Simulation summary

formula & symmetry & system & method & remark & E_f [eV] \\
\hline
orthorhombic hafnium palladium silicide HfPdSi & Pnma, orthorhombic & neutral Pd-on-Hf antisite defect (Pd_Hf), vs. pure elements, 24 atoms/cell & SCAN & doubtful: it includes the strain energy of another functional's geometry & 2.07 \\
monoclinic ordered Sn0.5Ge0.5 & Cm, monoclinic & neutral H interstitial (H_i), 36-atom simulation cell, Ge-rich chemical potentials & PET-MAD-S 1.6 (machine-learned potential) & - & 1.24 \\